Computed values

Q: What does r2SCAN+rVV10 give for Zr adatom at a close-packed Nb(110) step (remark: this method missed its lab check on metal adatoms; the slab's magnetism may be an artefact)?
A: The adatom adsorption energy at the lower step edge, referenced to the isolated atom (negative if bound) is -6.280 eV.

Q: What does r2SCAN+rVV10 give for an isolated Ti adatom at the A step of stepped Cu(111) (square microfacet) (remark: this method missed its lab check on metal adatoms; the adatom is metastable, as it's lower once it enters or rearranges the surface)?
A: The adatom adsorption energy at the lower step edge, referenced to the isolated atom (negative if bound) is -4.152 eV.

Task: estimate the PBEsol result for an isolated W adatom at the A step of stepped Ag(111) (square microfacet) (remark: the same calculation in r2SCAN+rVV10 missed its lab check on metal adatoms; the adatom is metastable, as it's lower once it enters or rearranges the surface).
Answer: adatom adsorption energy at the lower step edge, referenced to the isolated atom (negative if bound) -3.836 eV

Task: estimate the PBEsol result for a single Pt adatom at a close-packed step of V(110) (remark: the same calculation in r2SCAN+rVV10 missed its lab check on metal adatoms).
Answer: adatom adsorption energy at the lower step edge, referenced to the isolated atom (negative if bound) -8.013 eV

Task: estimate the PBEsol result for an isolated Ag adatom at the A step of stepped Hf(0001) (square microfacet) (remark: the same calculation in r2SCAN+rVV10 missed its lab check on metal adatoms).
Answer: adatom adsorption energy at the lower step edge, referenced to the isolated atom (negative if bound) -3.744 eV

Task: estimate the RPBE result for Ni/Os(0001) (single adatom, B step, triangular microfacet) (remark: the same calculation in r2SCAN+rVV10 missed its lab check on metal adatoms).
Answer: adatom adsorption energy at the lower step edge, referenced to the isolated atom (negative if bound) -4.245 eV

Task: estimate the r2SCAN+rVV10 result for an isolated Fe adatom at the A step of stepped Zn(0001) (square microfacet) (remark: this method missed its lab check on metal adatoms; the adatom is metastable, as it's lower once it enters or rearranges the surface).
Answer: adatom adsorption energy at the lower step edge, referenced to the isolated atom (negative if bound) -3.341 eV